Calculated properties

DFT-HSE06 run on Pb2Bi2S3Po2 (space group P-3m1), neutral Pb-on-S antisite (next to 3 Bi and 3 Pb), 36-atom cell (remark: doubtful) finished: calculated HOMO-LUMO gap = 0.058 eV
DD-r2SCANH run on hexagonal beta-CuCNS, point defect Sn_S, 1 in 8 finished: calculated HOMO-LUMO gap = 0.000 eV
DFT (LDA) run on Cs2MgCdBi2 (space group P-4m2), neutral Cs vacancy, 24-atom cell finished: calculated HOMO-LUMO gap = 0.000 eV
DFT-r2SCAN run on stannite Cu2HgSnSe4 (space group I-42m), Mo substituting for Cu, 1 in 8 finished: calculated HOMO-LUMO gap = 0.000 eV
DD-r2SCANH run on cesium cadmium thallium chloride (CsCdTlCl₆) (space group P312, No. 149), neutral point defect v_Cl, 27-atom cell finished: calculated HOMO-LUMO gap = 2.723 eV, total magnetic moment per cell = 1 μB, largest atomic spin magnetic moment = 0.335 μB
DD-r2SCANH run on LuSBr (space group Pmmn), As substituting for S, 1 in 8 finished: calculated HOMO-LUMO gap = 2.007 eV, total magnetic moment per cell = 1 μB, largest atomic spin magnetic moment = 0.516 μB
CAM-B3LYP run on Zn2SnSiAs4 (space group I-42m), neutral Si interstitial, 32-atom cell (remark: doubtful: the cell, or its vacuum, may be too small for this result) finished: calculated HOMO-LUMO gap = 0.000 eV
DFT (LDA) run on mercury telluride (HgTe) (space group F4̄3m, No. 216), point defect As_Te, 12.5% As finished: calculated HOMO-LUMO gap = 0.000 eV